Computed values

With DFT (r2SCAN), we obtain for the (0 0 1) face of orthorhombic Al<sub>6</sub>Co<sub>5</sub>Mn [Cmmm] (terminated by 3 Al, with 3 Co beneath and, on the other side, MnCo<sub>2</sub>-terminated, with 3 Al beneath) a mean surface energy of 2.26 J/m² and a mean tensile surface stress averaged over directions of 1.6 N/m.

With DFT (r2SCAN), we obtain for the (0 1 1) face of orthorhombic WTi [Amm2] (Ti-terminated, with Ti and 2 W beneath and, on the other side, WTi-terminated, with W beneath) a mean surface energy of 2.74 J/m² and a mean tensile surface stress averaged over directions of 2.5 N/m.

Calculations on the (10-10) face of hexagonal ZnPdEr [P-62m] (Zn-terminated, with Pd beneath and, on the other side, ZnPdEr-terminated, with Zn beneath) with DFT (r2SCAN) yield a mean surface energy of 1.35 J/m² and a mean tensile surface stress averaged over directions of 0.4 N/m.

With DFT (r2SCAN), we obtain for the (0 0 1) face of tetragonal Au<sub>3</sub>LaSi [I4mm] (Au-terminated, with La beneath and, on the other side, terminated by 2 Au, with Si beneath) a mean surface energy of 1.07 J/m² and a mean tensile surface stress averaged over directions of 0.4 N/m.

With DFT (r2SCAN), we obtain for the (0 0 1) face of monoclinic Zn<sub>13</sub>Co [C2/m] (terminated by a half-occupied layer of Zn, with Zn and Zn beneath and, on the other side, terminated by a half-occupied layer of Zn, with 2 Zn beneath) a mean surface energy of 1.10 J/m² and a mean tensile surface stress averaged over directions of 1.2 N/m.

Calculations on the (20-1) surface of Ca3Ag2In4 [C2/m] (ending in Ca over Ag and, on the other side, ending in Ag over Ca) with DFT (r2SCAN) yield a mean surface energy of 0.84 J/m² and a mean tensile surface stress averaged over directions of 0.2 N/m.

Calculations on the (1 1 0) face of tetragonal ZnFe<sub>7</sub> [I4/mmm] (Fe<sub>3</sub>Zn-terminated, with 4 Fe beneath and, on the other side, terminated by 4 Fe, with Fe<sub>3</sub>Zn beneath) with DFT (r2SCAN) yield a mean surface energy of 2.22 J/m² and a mean tensile surface stress averaged over directions of 2.3 N/m.

Calculations on the (0001) face of trigonal Al<sub>2</sub>Ga<sub>2</sub>ScLa [P-3m1] (GaAl-terminated, with Sc beneath and, on the other side, La-terminated, with GaAl beneath) with DFT (r2SCAN) yield a mean surface energy of 1.03 J/m² and a mean tensile surface stress averaged over directions of 1.2 N/m.

With DFT (r2SCAN), we obtain for the (1 0 0) face of tetragonal Mo<sub>3</sub>Ta<sub>3</sub>N<sub>4</sub> [P4mm] (TaMo<sub>2</sub>N<sub>2</sub>-terminated, with Ta<sub>2</sub>MoN<sub>2</sub> beneath and, on the other side, Ta<sub>2</sub>MoN<sub>2</sub>-terminated, with TaMo<sub>2</sub>N<sub>2</sub> beneath) a mean surface energy of 3.25 J/m² and a mean tensile surface stress averaged over directions of 2.5 N/m.

With r2SCAN+rVV10, we obtain for the (001) surface of AgCuInGaTe4 [I-4] (ending in half a plane of CuIn over 2 Te) a mean surface energy of 0.62 J/m² and a mean tensile surface stress averaged over directions of 0.9 N/m.

Calculations on the (1 0 1) face of monoclinic CdMg<sub>2</sub>Te<sub>3</sub> [Cc] (CdMg2Te3-terminated, with CdMg2Te3 beneath) with r2SCAN+rVV10 yield a mean surface energy of 0.44 J/m² and a mean tensile surface stress averaged over directions of 0.2 N/m.

Calculations on the (101) surface of Ti4GeSi7 [I212121] (ending in half a plane of Ti over Si and Ge) with DFT (r2SCAN) yield a mean surface energy of 1.92 J/m² and a mean tensile surface stress averaged over directions of 0.8 N/m.

With DFT (r2SCAN), we obtain for the (1 1 0) face of cubic Ru<sub>2</sub>Mg<sub>3</sub> [P4<sub>1</sub>32] (terminated by 2 Mg, with Mg, 2 Mg and 2 Ru beneath and, on the other side, Mg-terminated, with 2 Mg and 2 Ru beneath) a mean surface energy of 1.41 J/m² and a mean tensile surface stress averaged over directions of 0.9 N/m.

With DFT (r2SCAN), we obtain for the (1 0 0) face of type-I clathrate Ba<sub>4</sub>Si<sub>23</sub> (Ba<sub>3</sub>Si<sub>6</sub>-terminated, with 2 Si beneath and, on the other side, terminated by 2 Si, with 4 Si beneath) a mean surface energy of 0.56 J/m² and a mean tensile surface stress averaged over directions of 0.9 N/m.

With DFT (r2SCAN), we obtain for the (0 0 1) face of orthorhombic Zn<sub>3</sub>CuZr<sub>2</sub> [Pmm2] (Zn-terminated, with Zr and Zn beneath and, on the other side, Zn-terminated, with Zr and Cu beneath) a mean surface energy of 1.83 J/m² and a mean tensile surface stress averaged over directions of 2.7 N/m.

With DFT (r2SCAN), we obtain for the (0 0 1) face of monoclinic Ir<sub>2</sub>La<sub>6</sub>O [P2<sub>1</sub>/c] (O-terminated, with 2 La beneath and, on the other side, terminated by 2 La, with LaIr beneath) a mean surface energy of 0.75 J/m² and a mean tensile surface stress averaged over directions of 0.2 N/m.

Calculations on the (211) surface of Na4Ga3Ge3O12Br [P-43n] (ending in half a plane of O over O, half a plane of Na, NaGaGeO (out of NaGaGeO2) and 2 O and, on the other side, ending in O (out of NaGaGeO2) over half a plane of Na, half a plane of O and GaGe) with DFT (r2SCAN) yield a mean surface energy of 0.96 J/m², a filled surface states above valence top of 1.63 eV and a mean tensile surface stress averaged over directions of 0.2 N/m.

Calculations on the (1 0 0) face of orthorhombic Mn<sub>2</sub>DyO<sub>5</sub> [Pbam] (O-terminated, with O and Dy beneath and, on the other side, terminated by 2 O, with Dy beneath) with r2SCAN+U yield a mean surface energy of 1.24 J/m² and a mean tensile surface stress averaged over directions of -1.3 N/m.

With DFT (r2SCAN), we obtain for the (1 1 0) face of LTO CuLa<sub>2</sub>O<sub>4</sub> (Cu-terminated, with La beneath and, on the other side, La-terminated, with O beneath) a mean surface energy of 1.10 J/m², an empty surface states below conduction bottom of 0.48 eV and a mean tensile surface stress averaged over directions of 0.1 N/m.

With DFT (r2SCAN), we obtain for the (110) surface of Sr5Ta5O17 [Pnnm] (ending in O over O, O (out of SrO), O, Ta2O2 and 2 Sr and, on the other side, ending in O over O, O, Sr (out of SrO), O, Sr, TaO, TaO2 and SrO) a mean surface energy of 1.46 J/m² and a mean tensile surface stress averaged over directions of 1.2 N/m.

Calculations on the (1 0 0) face of tetragonal GaZn<sub>2</sub>Rh<sub>4</sub>Hf [P4/mmm] (HfRh<sub>2</sub>Zn-terminated, with Rh<sub>2</sub>ZnGa beneath and, on the other side, Rh<sub>2</sub>ZnGa-terminated, with HfRh<sub>2</sub>Zn beneath) with DFT (r2SCAN) yield a mean surface energy of 2.03 J/m² and a mean tensile surface stress averaged over directions of 3.0 N/m.

With DFT (r2SCAN), we obtain for the (1 0 0) face of cubic Al<sub>7</sub>Mg [Fm-3m] (MgAl<sub>3</sub>-terminated, with 4 Al beneath and, on the other side, terminated by 4 Al, with MgAl<sub>3</sub> beneath) a mean surface energy of 1.04 J/m² and a mean tensile surface stress averaged over directions of 1.5 N/m.

Calculations on the (0001) face of hexagonal SnCoTh [P-62m] (Th<sub>3</sub>Co-terminated, with Co<sub>2</sub>Sn<sub>3</sub> beneath and, on the other side, Co<sub>2</sub>Sn<sub>3</sub>-terminated, with Th<sub>3</sub>Co beneath) with DFT (r2SCAN) yield a mean surface energy of 1.67 J/m² and a mean tensile surface stress averaged over directions of 2.4 N/m.

Calculations on the (1 0 0) face of monoclinic Sn<sub>2</sub>La<sub>5</sub>O<sub>12</sub> [C2/m] (terminated by 2 O, with 2 O and 2 La beneath and, on the other side, LaSn<sub>2</sub>O<sub>4</sub>-terminated, with 2 O beneath) with DFT (r2SCAN) yield a mean surface energy of 0.99 J/m² and a mean tensile surface stress averaged over directions of 1.1 N/m.

With DFT (r2SCAN), we obtain for the (0001) face of hexagonal SnPdY [P-62m] (Y<sub>3</sub>Pd-terminated, with Pd<sub>2</sub>Sn<sub>3</sub> beneath and, on the other side, Pd<sub>2</sub>Sn<sub>3</sub>-terminated, with Y<sub>3</sub>Pd beneath) a mean surface energy of 1.43 J/m² and a mean tensile surface stress averaged over directions of 0.6 N/m.

With DFT (r2SCAN), we obtain for the (1 1 1) face of cubic IrMgLi<sub>2</sub> [P-43m] (terminated by a half-occupied layer of Li, with LiMg<sub>3</sub> beneath and, on the other side, terminated by a half-occupied layer of Li, with Li beneath) a mean surface energy of 1.03 J/m² and a mean tensile surface stress averaged over directions of 1.3 N/m.

Calculations on the (10-11) surface of V4AlC2P [P-6m2] (ending in V over C and, on the other side, ending in P over V and C) with DFT (r2SCAN) yield a mean surface energy of 2.39 J/m² and a mean tensile surface stress averaged over directions of 2.0 N/m.

Calculations on the (1 0 1) face of orthorhombic Sn<sub>2</sub>Zn<sub>3</sub>Ru<sub>2</sub> [Pnma] (Sn-terminated, with Zn and Zn beneath and, on the other side, Zn-terminated, with Ru beneath) with DFT (r2SCAN) yield a mean surface energy of 1.51 J/m² and a mean tensile surface stress averaged over directions of 1.2 N/m.

With DFT (r2SCAN), we obtain for a skutterudite PrRu₄Sb₁₂(211) slab (Sb termination above PrRu₂ and, on the other side, Sb termination above Sb and Sb) a mean surface energy of 1.11 J/m² and a mean tensile surface stress averaged over directions of 0.3 N/m.

With DFT (r2SCAN), we obtain for the (0 1 0) face of orthorhombic AlNi<sub>3</sub>Y<sub>4</sub> [Pmm2] (Y<sub>2</sub>NiAl-terminated, with Y<sub>2</sub>Ni<sub>2</sub> beneath and, on the other side, Y<sub>2</sub>Ni<sub>2</sub>-terminated, with Y<sub>2</sub>NiAl beneath) a mean surface energy of 1.30 J/m² and a mean tensile surface stress averaged over directions of 0.7 N/m.

Calculations on the (010) surface of Ti3TaO8 [P2] (ending in 2 O over Ti) with DFT (r2SCAN) yield a mean surface energy of 1.26 J/m² and a mean tensile surface stress averaged over directions of 2.0 N/m.

With DFT (r2SCAN), we obtain for the (0 1 1) face of triclinic CuAg<sub>2</sub>YF<sub>8</sub> [P-1] (F-terminated, with Cu beneath and, on the other side, AgF-terminated, with F beneath) a mean surface energy of 0.40 J/m² and a mean tensile surface stress averaged over directions of 1.0 N/m.